Computed values

Task: estimate the RPBE result for Rb2HfZr3O9 in R3m (compare: mixture).
Answer: DFT-RPBE band gap energy E$_g$ 3.51 eV

Task: estimate the r²SCAN result for Nb2Rh4ZnGa in P4/mmm.
Answer: volume per atom 15 A^3/atom

Task: estimate the vdW-DF3-opt2 result for tetragonal Ga$_2$S$_4$Sr in I$\bar{4}$.
Answer: formation energy from the elements -1.2 eV/atom

Q: What does r²SCAN give for hexagonal BeNi$_3$Sc$_2$ in P6$_3$/mmc?
A: The modulus of elasticity in shear is 64 GPa and the Young's modulus of elasticity is 166 GPa.

Q: What does r²SCAN give for monoclinic F$_4$LiNi in P2$_1$/c (element: Li)?
A: The average binding energy of the Li atoms is 6.65 eV/atom, the mean deinsertion voltage from the starting composition to the Li-free host is 6.65 V, the (V$_{filled}$ − V$_{empty}$)/V$_{empty}$ for Li insertion is 6.6 %, the energy above competing phases after complete Li removal is 27 meV atom⁻¹ and the average voltage for full Li extraction is 6.65 V.

Task: estimate the GGA-PBE result for orthorhombic Be$_2$KN$_2$Na in Aea2.
Answer: theoretical density 2.19 g/cm^3, formation energy with respect to competing phases 70 meV atom⁻¹ and atomization energy per atom 3.87 eV/atom

Task: estimate the HSE06 result for orthorhombic Cl$_3$CrRb in Cmcm.
Answer: formation energy from the elements -1.7 eV/atom

Task: estimate the r2SCAN+rVV10 result for Mg3P2 in P-3m1.
Answer: theoretical density 2.33 g/cm^3, formation energy with respect to competing phases 28 meV atom⁻¹ and atomization energy per atom 3.30 eV/atom
Experiment gives Mg3P2 (cubic, anti-Mn2O3 type, Ia-3) a density of 2.06 g/cm³.